At the rev-vdW-DF2//r2SCAN+rVV10 level, the reaction [C4H9S]* + MoO2Cl2 → Cl* + [C4H9S]MoO2Cl at a full inhibitor layer of butanethiol (bound by BuSH → C4H9S* + ½ H2; 5.6 per nm²) on bare TiN(100) slab (lateral cell area: 1.78 nm²) (remark: not checked against measurements; from a constrained structure, not a true saddle; the reference layer relaxed to a lower form; the top may be a constrained point on the way into the layer) shows an E_TS relative to the separated reactants of 1.29 eV.
At the rev-vdW-DF2//r2SCAN+rVV10 level, the reaction [C3H2N2]H* + Ru(EtCp)2 → [C3H2N2]Ru(EtCp)* + EtCpH (Ru(EtCp)2 = bis(ethylcyclopentadienyl)ruthenium) at a full inhibitor layer of imidazole (bound by imidazole → C3H3N2* + ½ H2; 6.1 per nm²), less one molecule per cell, on clean Cu(111) (lateral cell area: 1.48 nm²) (remark: not checked against measurements; a higher saddle may lie on the way; a spectator ligand has slipped on or left its metal; an unconfirmed saddle) shows an E_TS relative to the separated reactants of 3.19 eV and a transition-state energy relative to the adsorbed state of 3.80 eV.
At the optB88-vdW//r2SCAN+rVV10 level, the reaction Si3H8 → SiH(SiH3)2* + H* (with one of the surface's OH pulled off it and onto the Si in the product's settled form, so that the unit has no bond to the surface) on non-crystalline Al2O3 with 7.2 surface OH groups per square nanometer (lateral cell area: 1.11 nm²) (remark: r2SCAN+rVV10 missed its lab check on barriers; a higher saddle may lie on the way; one patch of a glass that a learned potential made; the slab has a lower form) shows an E_TS relative to the separated reactants of 0.62 eV.
According to HSE06-D3(BJ)//r2SCAN+rVV10, the reaction MoOCl4 → MoOCl3* + Cl* (opening one of the surface's Si-Si bonds) on H-passivated Si(110) with a single H bonded to every outermost Si atom (lateral cell area: 1.25 nm²) (remark: r2SCAN+rVV10 missed its lab check on barriers; a higher saddle may lie on the way; a spin crossing wasn't calculated; an approximate top, which may be no true saddle; its electronic state is in doubt) has an E_TS relative to the separated reactants of 0.75 eV.